{"formula": "HfTiV2O8", "sg": "Cm", "case": "+2.4% biaxial strain in the (010) plane", "xc": "PBEsol", "longest Hf bond length in the first coordination shell [angstrom]": 2.174, "out-of-plane strain normal to (010) [%]": -1.632}